Calculated properties

r²SCAN ΔSCF run on 2H-WSe2 (P63/mmc, No. 194), defect pair of a P-on-Se substitution and a N-on-Se substitution (P_{Se}–N_{Se}), 2H polytype, at the measured lattice, charge 0, atom: W with 1 N at 1.98 Å, 1 P at 2.43 Å and 4 Se at 2.55 to 2.58 Å, 2.0 Å from the defect (remark: such values missed their lab check, which had only other elements) finished: change in tungsten 4f binding energy from its perfect-crystal value = -0.01 eV, initial-state term of ΔE_B(W 4f) (defective minus perfect crystal) = 0.00 eV, ΔE_B(W 4f) due to final-state effects (vs. the pristine host) = -0.01 eV
B2GP-PLYP-D3(BJ)//ωB97X-D3(BJ) run on gaseous Pd(hfac)2, name: bis(hexafluoroacetylacetonato)palladium (remark: not checked against measurements) finished: IE_v = 9.96 eV, first adiabatic ionization energy = 9.60 eV, vertical electron affinity = 1.86 eV, AEA = 2.80 eV, vertical electron detachment energy of the anion = 4.15 eV
r²SCAN ΔSCF run on non-crystalline InGaZnO4 formed by cooling at 270 kelvin per picosecond, O atom (neighbours Ga at 1.82 Å (which has 4 O), Ga at 1.88 Å (4 O), In at 2.28 Å (6 O); 2.59 Å from the defect) at an O vacancy (charge 0; the missing O was bonded to 2 In and 1 Ga; nearest metals In at 1.7 Å, In at 2.1 Å, Ga at 2.4 Å, Ga at 3.1 Å and Ga at 3.4 Å) (remark: not checked against measurements; a learned potential made the glass; the structure isn't a minimum in HSE06) finished: O 1s binding energy relative to the average for oxygen in the defect-free film = 0.68 eV
PBEsol run on antipolar orthorhombic (Pbca) Hf0.5Zr0.5O2 doped with 6.25 cat.% Gd, charge-compensated by oxygen vacancies on 1.56% of the O sites, lattice-matched to the polar phase's (111) plane under -2% biaxial strain, own minimum-energy orientation, cation disorder from a single Hf15Zr15Gd2O63 SQS (remark: not checked against measurements) finished: smallest pseudocubic lattice constant = 4.992 Å, intermediate edge length of the pseudocubic cell = 5.054 Å, long-axis lattice parameter of the pseudocubic cell = 5.212 Å
transition-state theory on rev-vdW-DF2//r²SCAN+rVV10 run on bare Cu(111), reaction imidazole → N2C3H3* + H* (by N-H scission), 0.88 nm² cell, gas at 10 Pa (remark: this method missed its lab check on sticking probabilities; assumes that the H is carried off; with estimated vibrations) finished: log10 of net reaction events per site per second at 150 °C, disregarding competing reactions = -4.9, log10 of net reaction events per site per second at 250 °C, disregarding competing reactions = -3.9, log10 of net reaction events per site per second at 350 °C, disregarding competing reactions = -3.2, log10 of net reaction events per site per second at 450 °C, disregarding competing reactions = -2.7
r2SCAN run on wurtzite-type GaN with magnesium substituted on 8.33% and hafnium on 8.33% of the cation sites, single-domain (0001) epitaxial film, -2% biaxial strain, alloy modeled by one Ga40Mg4Hf4N48 SQS (remark: the same calculation in r2SCAN+rVV10 missed its lab check) finished: effective thin-film piezoelectric coefficient d33,f (substrate-clamped, along the surface normal) = 2.24 pm/V
r²SCAN on r²SCAN+rVV10 geometries run on silicon (100) surface (2×1) whose dimers each carry one hydrogen atom and one NH2 group, with all the groups on the same side of the row, surface N atom (bonded to 2 H and Si, and to Mg of the adsorbate; level with the adsorbate-free surface's top heavy atom; one of 2 alike) beside intact adsorbed MgCp2, coverage 0.85 × 10¹⁴ cm⁻² (remark: partly dissociated, with a bond stretched by over 18%) finished: Bader effective charge of nitrogen in the ground state = -1.70 e, Bader charge of N with the core hole (hole charge included) = -1.48 e
ωB97X-D3(BJ) run on transition state of the gas-phase reaction Hf(CH3O)(MeCp)2(CH3) + cyclo[CH2SiH2CH2SiH2] → Hf(CH2SiH2CH2SiH2CH3)(CH3O)(MeCp)2, singlet path; second reactant: a molecular model of a carbosilane ring of two Si; surface modeled: a low-k organosilicate (remark: another of the model's groups binds in the highest saddle, which may lie too low) finished: absolute frequency of the imaginary mode = 180 1/cm, r(Hf–H) for the extra bond linking the two reactants = 2.30 Å, Hf–H Mayer BO (additional inter-reactant bond) = 0.17, r(Hf–Si) for the extra bond linking the two reactants = 3.08 Å, Hf–Si Mayer BO (additional inter-reactant bond) = 0.19, Hirshfeld fragment charge (first reactant) = 0.20 e
RPBE//rev-vdW-DF2 run on the reaction C2H2* → 2 CH* on Si-terminated hexagonal MoSi2(10-11) (remark: a much lower path may exist) finished: activation barrier relative to the adsorbed reactant = 1.66 eV, transition-state level on the energy profile, with the gas-phase reactant as zero = -0.41 eV
r2SCAN run on L10 MgIn (remark: not checked against measurements) finished: S_F, summed over both spins = 37.9 Å⁻², ⟨v_F⟩ = 15.3 ×10⁵ m/s, g(E_F), electronic density of states per atom at the Fermi level = 0.364 states/(eV atom)
r²SCAN+rVV10 run on wurtzite-type AlN with zinc substituted on 8.33% and zirconium on 8.33% of the cation sites, (0001) growth plane, -2% biaxial strain, disorder represented by a single quasi-random Al40Zn4Zr4N48 supercell finished: mean Born effective charge of N, ⊥ c = -2.62 e, average Born effective charge of N along the c axis = -2.79 e
RPBE//r²SCAN+rVV10 run on F-terminated α-cristobalite SiO2(101) (4.9 F nm⁻²), etch step (*O)3SiF + HF(g) → (*O)2SiF2 + *OH (HF breaking the Si-O back bond), cell area 1.63 nm² (remark: r2SCAN+rVV10 missed its lab check on barriers) finished: activation energy from the adsorbed state = 1.19 eV, transition state energy E_TS referenced to the free reactants = 1.28 eV, backward barrier = 0.62 eV, overall forward barrier (maximum energy rise between any two states in reaction order) = 1.28 eV
r²SCAN+rVV10 run on isolated slab with 8 metal-atom layers built from bulk P21/c Hf0.5Zr0.5O2 in the (-101) orientation, alternating planes of hafnium and zirconium, uptake of 2 H2O per 35 Å² cell on each face (remark: not checked against measurements) finished: E_form from bulk monoclinic P21/c and free molecular H2O at 0 K = 62.5 meV per cation
r²SCAN molecular dynamics run on bare Pt(111), one impact of a neutral 4 eV Xe atom, incident at 45° from the normal, on a line that passes 0.44 Å from Pt at the top and 1.89 Å from Pt at the top, slab at 0 K, depths below the host's highest atom, negative above it (remark: one trajectory, not a mean) finished: ΔPE at 1.3 fs = -0.07 eV, ΔPE at 27.2 fs = -0.11 eV, ΔPE at 53.6 fs = -0.12 eV, ΔPE at 80.1 fs = -0.01 eV, ΔPE at 107.5 fs = 0.57 eV, ΔPE at 137.4 fs = 1.30 eV
r²SCAN-D4//ωB97X-D3(BJ) run on gas-phase ion-pair formation e⁻ + SiEt(OMe)3 → Si(OMe)3⁺ + C2H5⁻ + e⁻ (remark: not checked against measurements) finished: thermochemical threshold at 0 K = 10.24 eV
r2SCAN run on rhombohedral InGaZnO4 (R3m) with Nb substituting for 11.1% of the Ga (1.4×10²¹ dopants per cm³), non-SOC calculation, crystal with distinct Ga and Zn layers, ordered array of charge-neutral dopants, local symmetry C_s, undoped lattice constants from r2SCAN (remark: the same calculation in HSE06 missed its lab check; another form is close in energy, and other methods may prefer it) finished: calculated Δ(E_C − E_V) of the pristine host with the same density n of jellium-compensated electrons = -0.002 eV, upward shift of the absorption onset energy (pristine host, same electron density, uniform neutralising background) = 1.354 eV, electron effective mass from the plasma frequency (undoped host in jellium, same n) = 0.465 mₑ, unscreened free-carrier plasma energy of the undoped crystal with as many electrons and a uniform neutralising background = 2.01 eV